Computed values

compound  symmetry  system  method  remark  result
4H-SiC  P63mc  P on C's site next to interstitial H, in its lowest form at each charge  HSE06 hybrid DFT  the pair may not be bound; not checked against measurements  thermodynamic transition level ε(+2/0) relative to the valence band maximum at a hydrostatic volumetric strain of -1.5% 1.125 eV; Fermi level above E_V at which the stable charge state changes between +2 and 0, with -2% biaxial strain in the (001) plane 1.043 eV; Fermi level above E_V at which the stable charge state changes between +2 and 0, with +2% biaxial strain in the (001) plane 1.027 eV; CTL (+2/0) from the valence band edge at -1% strain, [100] uniaxial loading, most favourable orientation 1.061 eV; CTL (+2/0) from the valence band edge at +1% strain, [100] uniaxial loading, most favourable orientation 1.091 eV
C  Fd-3m  N on C's site next to O on C's site, in its lowest form at each charge  HSE06 hybrid DFT  -  thermodynamic transition level ε(0/-1) relative to the valence band maximum at a hydrostatic volumetric strain of -1.5% 4.364 eV; thermodynamic transition level ε(0/-1) relative to the valence band maximum at a hydrostatic volumetric strain of +1.5% 4.304 eV; ε(0/-1) − E_VBM at -2% (001) biaxial strain, lowest-energy orientation 4.170 eV; ε(0/-1) − E_VBM at +2% (001) biaxial strain, lowest-energy orientation 3.964 eV; CTL (0/-1) from the valence band edge at -1% strain, [110] uniaxial loading, most favourable orientation 4.270 eV; CTL (0/-1) from the valence band edge at +1% strain, [110] uniaxial loading, most favourable orientation 4.273 eV
alpha-quartz SiO2  -  boron-boron pair (B(Si)–B(Si)), in its lowest form at each charge  HSE06 hybrid DFT  the pair may not be bound; the supercell may bias an open shell's anisotropy; not checked against measurements  thermodynamic transition level ε(-1/-2) relative to the valence band maximum at a hydrostatic volumetric strain of -1.5% 3.923 eV; thermodynamic transition level ε(-1/-2) relative to the valence band maximum at a hydrostatic volumetric strain of +1.5% 3.931 eV; Fermi level above E_V at which the stable charge state changes between -1 and -2, with -2% biaxial strain in the (001) plane 3.920 eV; Fermi level above E_V at which the stable charge state changes between -1 and -2, with +2% biaxial strain in the (001) plane 3.918 eV; CTL (-1/-2) from the valence band edge at -1% strain, [100] uniaxial loading, most favourable orientation 3.919 eV; CTL (-1/-2) from the valence band edge at +1% strain, [100] uniaxial loading, most favourable orientation 3.920 eV
HfO2  Pca21, no. 29  tantalum at the hafnium position (Ta(Hf)), in its lowest form at each charge  HSE06 hybrid DFT  the supercell may bias an open shell's anisotropy; not checked against measurements  thermodynamic transition level ε(0/-1) relative to the valence band maximum at a hydrostatic volumetric strain of -1.5% 5.229 eV; thermodynamic transition level ε(0/-1) relative to the valence band maximum at a hydrostatic volumetric strain of +1.5% 5.096 eV; Fermi level above E_V at which the stable charge state changes between 0 and -1, with -2% biaxial strain in the (001) plane 5.254 eV; Fermi level above E_V at which the stable charge state changes between 0 and -1, with +2% biaxial strain in the (001) plane 5.090 eV; thermodynamic transition level ε(0/-1) relative to the valence band maximum, uniaxial stress along [100] giving -1% strain 5.156 eV; thermodynamic transition level ε(0/-1) relative to the valence band maximum, uniaxial stress along [100] giving +1% strain 5.176 eV